r²SCAN run on Ca2LiSiN3 (P21/c), at 600 K finished: lattice thermal conductivity within one 100 nm grain (a) = 1.6 W/(m K), lattice thermal conductivity within one 100 nm grain (b) = 1.9 W/(m K), lattice thermal conductivity within one 100 nm grain (c) = 2.3 W/(m K)
r²SCAN run on SrB4O7 (Pmn21), at 600 K finished: lattice thermal conductivity within one 100 nm grain (a) = 4.6 W/(m K), lattice thermal conductivity within one 100 nm grain (b) = 5.7 W/(m K), lattice thermal conductivity within one 100 nm grain (c) = 5.8 W/(m K)
r²SCAN run on Fe2Sr2LiN3 (C2/c), at 600 K finished: lattice thermal conductivity within one 100 nm grain (a) = 2.5 W/(m K), lattice thermal conductivity within one 100 nm grain (b) = 2.0 W/(m K), lattice thermal conductivity within one 100 nm grain (c) = 2.2 W/(m K)
r2SCAN+rVV10 run on Rb2PbTh2Te6 (C2/m), at 300 K finished: lattice thermal conductivity within one 100 nm grain (a) = 0.90 W/(m K), lattice thermal conductivity within one 100 nm grain (b) = 0.78 W/(m K), lattice thermal conductivity within one 100 nm grain (c) = 0.48 W/(m K)